H/Si₀.₅Ge₀.₅(100)-(2×1) (two H per dimer, one on each atom), MoO2Cl2 adsorbed, in-plane cell area 1.22 nm² by r2SCAN+rVV10 (remark: one random arrangement of the alloy) → shortest adsorbate–surface Mo–H distance (Mo of the adsorbate, H of the surface) 2.54 angstrom